crystal, theory, result
In2Se3-tet/GaS bilayer, r2SCAN+rVV10 with HSE06 band edges, ΔE_c (In2Se3-tet relative to GaS) -0.460 eV
MoxW1−xSe2 (x = 0.75)/ZrNBr bilayer, r2SCAN+rVV10 with HSE06 band edges, ΔE_c (Mo0.75W0.25Se2 relative to ZrNBr) 0.705 eV